Calculated properties

1. antiperovskite Ca3SnO (Pm-3m), (210) surface, ending in Ca2O over CaSn: DFT (r2SCAN) work function φ 2.6 eV
2. BaV8O21 (P-1), interstitial V: hybrid DFT (HSE06) transition level ε(4+/5+) measured from the VBM 1.45 eV, transition level ε(4+/5+) measured down from the CBM 0.96 eV
3. monoclinic Na2PdO3(001) surface (C2/m, #12), outermost layer a half-occupied layer of Na, subsurface 3 O, from the bulk band edges: DFT (r2SCAN) (remark: The ionisation energy lies outside the usual range, so it may be wrong) CBM depth below vacuum 0.3 eV
4. orthorhombic CuHg2InS4 (Pmn2_1, #31), nitrogen-on-sulfur substitution (N_S), 2a site at x = 0, y = 0.16, z = 0.65, growth conditions giving the lowest defect formation energy: r2SCAN with HSE06 band edges formation energy (charge +1, Fermi level at VBM) 4.76 eV, formation energy (charge 0, Fermi level at VBM) 4.02 eV, formation energy (charge -1, Fermi level at VBM) 4.05 eV
5. orthorhombic Na2CuH3 (Cmce, #64), sodium-on-copper antisite defect (Na_Cu): r2SCAN with HSE06 band edges transition level ε(0/2+) measured from the VBM 0.48 eV, transition level ε(0/2+) measured down from the CBM 3.17 eV, transition level ε(1−/0) measured from the VBM 3.56 eV, transition level ε(1−/0) measured down from the CBM 0.08 eV
6. monoclinic Sr2Mg3Cu2(20-1) surface (C2/m, #12), outermost layer 2 Sr, subsurface Mg: DFT (r2SCAN) work function φ 2.8 eV
7. cubic double perovskite barium yttrium niobate(111) surface, outermost layer a half-occupied layer of Y, subsurface BaO3: DFT (r2SCAN) surface energy σ 1.6 J/m^2
8. Nb5Ge2.25Ga0.75 (I4/mcm, #140), chemically disordered alloy: DFT (r2SCAN) average nearest-neighbor distance d(Nb–Ge) 2.78 angstrom, average nearest-neighbor distance d(Nb–Ga) 2.79 angstrom, average NN distance d(Ge–Ge) 2.58 angstrom, average nearest-neighbor distance d(Ge–Ga) 2.53 angstrom
9. hexagonal LuCuO2(10-10) surface (P6_3/mmc, #194), outermost layer CuO2, subsurface 2 Lu: DFT (r2SCAN) surface energy σ 0.9 J/m^2
10. trigonal manganous ferrocyanide(10-11) surface (P-31m, #162), outermost layer a half-occupied layer of N, subsurface C, a half-occupied layer of N and MnC, from the bulk band edges: DFT (r2SCAN) CBM depth below vacuum 5.2 eV
11. triclinic Bi2ZnF12(011) surface (P-1, #2), outermost layer F, subsurface F and F: r2SCAN+rVV10 energy of occupied surface states above the valence band maximum 0.40 eV, isotropic surface stress f (tensile positive) 0.3 N/m
12. monoclinic RuSbTe(010) surface (P2_1, #4), outermost layer Sb, subsurface Ru, from the bulk band edges: DFT (r2SCAN) ionization energy 5.1 eV
13. orthorhombic Y3Pd(100) surface (Pnma, #62), outermost layer Y, subsurface Pd: DFT (r2SCAN) surface energy σ 1.1 J/m^2
14. cubic Ag3TaS4 (P-43m, #215), nickel-on-tantalum substitution (Ni_Ta): r2SCAN+rVV10 with HSE06 band edges (remark: further charges may be stable) transition level ε(0/1+) measured from the VBM 0.15 eV, transition level ε(0/1+) measured down from the CBM 2.62 eV, transition level ε(1−/0) measured from the VBM 1.03 eV, transition level ε(1−/0) measured down from the CBM 1.75 eV, transition level ε(2−/1−) measured from the VBM 1.94 eV, transition level ε(2−/1−) measured down from the CBM 0.84 eV
15. tetragonal Sr2CuFeO3S (P4/nmm, #129): DFT (r2SCAN) formation energy -2.1 eV atom⁻¹
16. monoclinic lithium metaperiodate(10-1) surface (P2_1/c, #14), outermost layer a half-occupied layer of O, subsurface a half-occupied layer of O, O, O, I, 2 Li, I, O, O, 2 O, 2 O and O, from the bulk band edges: hybrid DFT (HSE06) ionization energy 10.3 eV